Computed values

* monoclinic Zr2TiMoSi4 (Pm, No. 6): r²SCAN lattice constant a 5.134 Å, b lattice parameter 3.726 Å, c lattice constant 6.694 Å, theoretical density 5.692 g/cc, average distance from each atom to its closest neighbor 2.526 Å, conventional unit-cell parameter β 92.05 deg
* tetragonal ordered Hf0.2Ti0.8N (I4/mmm, No. 139): r²SCAN elastic stiffness constant C33 559.5 GPa, elastic stiffness constant C44 164.3 GPa, polycrystalline Poisson's ratio ν (Hill average) 0.228, longitudinal wave velocity of the polycrystalline aggregate 8.565 km s⁻¹, shear sound speed (polycrystalline) 5.083 km s⁻¹, Debye characteristic temperature from elastic data 778.0 K
* monoclinic Cr7Ga3 (C2/m, No. 12): GGA-PBEsol (remark: doubtful) electronic DOS in a window of about ±0.2 eV centered on the Fermi energy 0.542 states/eV per atom, spin polarization around the Fermi energy -13.51 %, maximum spin magnetic moment on a single atom 1.833 μB
* orthorhombic ordered AuAl0.5Ga0.5Se2 (I222, No. 23): PET-MAD-S 1.6+D3(BJ) (machine-learned potential) softest optical mode frequency at q = 0 (negative if unstable) 50.49 cm-1
* trigonal ordered HfSe0.5S0.5 (P-3m1, No. 164): GGA-PBEsol volume per atom 17.5 Å3/atom
* Zn2SbNi3O8 (R-3m): HSE (remark: not the ground state) magnetic moment 0.36 Bohr magnetons per atom
* C12O12Ru4S4 (I-43m), at 4.5 GPa: LDA volume per atom 12.8 Å3/atom
* rhombohedral NiPbH6 (R-3m, No. 166), -2.4% biaxial strain in the (10-10) plane: HSE volume per atom 8.8 Å3/atom